AsHgP (space group R3m, no. 160) / ensemble Monte Carlo (on r²SCAN's valleys corrected by HSE06) (remark: with imaginary phonons left out, with couplings borrowed from higher states) / fall of the electrons' velocity between the field of its maximum and twice that field: 3 % / maximum drift velocity of electrons: 0.56 10⁷ cm/s / field at which electrons reach 90% of their maximum velocity: 33 kV/cm / electron mobility along the field by Monte Carlo: 420 cm²/(V s) / mean energy of electrons at 100 kV/cm: 0.312 eV / mean velocity of electrons over their first 50 nm at 100 kV/cm: 0.92 10⁷ cm/s